We ran r²SCAN on MgZr<sub>3</sub>Rh<sub>4</sub> (R-3m, #166) and found that its D(E) averaged from about 0.4 eV below to about 0.4 eV above E<sub>F</sub> is 0.723 states/eV per atom.
We ran TASK on N substituting for C (NC) (site 2 of 2) in Ti<sub>4</sub>C<sub>3</sub>Sb (P6<sub>3</sub>/mmc, #194) (x_N = 16.7%) and found that its D(E) averaged from about 0.4 eV below to about 0.4 eV above E<sub>F</sub> is 0.427 states/eV per atom.
We ran HSE06 on Pb substituting for In (PbIn) in NbIn (I4/mmm, #139) (1/12 substitution) (remark: doubtful: the cells may differ in a second way, such as a distortion that only some of them made, so their differences needn't come from the stated change) and found that its D(E) averaged from about 0.4 eV below to about 0.4 eV above E<sub>F</sub> is 0.422 states/eV per atom.
When BaRhB (P4/nmm) is calculated with PET-OMat-S (machine-learned potential), the E<sub>f</sub> is -0.37 eV/atom.